Ru(PhEt)(chd) adsorbed on Ru(0001) precovered with 10.1 H per nm², 1.59 nm² cell, PhEt: ethylbenzene, chd: 1,3-cyclohexadiene | rev-vdW-DF2 (remark: the search may have missed a lower arrangement of the layer) | net Bader charge of the adsorbate: -0.03 e | Δφ on adsorption: -1.29 eV | highest harmonic vibrational frequency of the adsorbate: 3081 cm-1
Si(100)-2×1 with the dangling bond of every dimer atom saturated by one Cl, etch step (*Si)2(*SiCl)Si• + CF4(g) → (*Si)2(*SiCl)SiF + CF3(g) (the dangling bond taking F from CF4), 1.18 nm² supercell | r2SCAN+rVV10 | Si-F distance at the transition state (a bond that the reaction forms): 1.95 Å | fluorine–carbon separation in the transition state for the bond that breaks: 1.71 Å | lower limit for the imaginary reaction-coordinate frequency of the activated complex: 649 cm-1
a-InGaZnO4 (cooling rate 3 K/ps), O atom (bonded to 1 In and 2 Zn; 3.78 Å from the defect) at an O vacancy holding one H (charge -1; as H on metal; the missing O was bonded to 1 In and 2 Ga; nearest metals Ga at 1.6 Å, In at 1.6 Å, Ga at 2.2 Å, In at 3.1 Å and Ga at 3.6 Å) | LAK on r2SCAN geometries (remark: such values missed their lab check; a learned potential made the glass; metals trap two of the electrons, and in HSE06 such forms are almost never as stable as charge +1) | ¹⁷O NMR quadrupolar coupling parameter C_Q: 1.70 MHz
amorphous multicomponent oxide with In, Ga and Zn cations in a mole ratio of 1:3:2, O atom (bonded to 2 Ga and 1 Zn; 3.80 Å from the defect) at interstitial H (charge -1; as H on metal; nearest metals Zn at 1.9 Å, In at 1.9 Å, Ga at 2.6 Å, In at 2.8 Å and Zn at 2.8 Å) | HSE06 on r2SCAN geometries (remark: such values missed their lab check; a learned potential made the glass; usually not the lowest form at this charge; includes a lasting rearrangement of the glass) | ¹⁷O NMR quadrupolar coupling parameter C_Q: 4.39 MHz
gaseous Ir(SiH3)(CO)3, name: tricarbonyl(silyl)iridium | PBE0-D3(BJ)//ωB97X-D3(BJ) (remark: not checked against measurements) | ionization energy without geometry relaxation: 8.72 eV | adiabatic ionization energy (AIE): 8.34 eV | vertical electron affinity (VEA): 1.59 eV | EA_ad: 2.04 eV | VDE of the anion: 2.73 eV
diamond (C), Ce_C, q = +2, no scattering by free electrons or holes | HSE06 (partly with r2SCAN force constants) + T-matrix and Boltzmann transport (remark: the same calculation in r2SCAN missed its lab check on dopants that give free carriers; from a small supercell, whose images affect the defect strongly) | lattice contribution to the thermal conductivity at 300 K with 1 × 10¹⁷ defects per cm³: 2570 W m-1 K-1 | κL at 300 K with 1 × 10¹⁸ defects/cm³: 2300 W m-1 K-1 | phononic thermal conductivity at 300 K with 1 × 10¹⁹ defects per cubic centimetre: 1380 W m-1 K-1 | lattice thermal conductivity at 300 K for a defect concentration of 1 × 10²⁰ cm⁻³: 400 W m-1 K-1
W [#229], freestanding NW (wire axis ∥ [110], D = 0.6 nm), 8 atoms in one repeat length | r²SCAN (remark: magnetic here, unlike the bulk, perhaps spuriously) | electronic density of states at the Fermi energy, N(EF): 0.989 states/(eV atom)
amorphous In2O3, In atom (bonded to 5 O; 3.91 Å from the defect) at an O vacancy holding two H (charge +2; as one H on metal and a hydroxyl; the missing O was bonded to 4 In; nearest metals In at 2.0 Å, In at 2.1 Å, In at 2.7 Å, In at 2.8 Å and In at 3.8 Å) | HSE06 on r2SCAN geometries (remark: such values missed their lab check, which had only other elements; a learned potential made the glass) | nuclear quadrupole interaction constant C_Q(¹¹⁵In): 281 MHz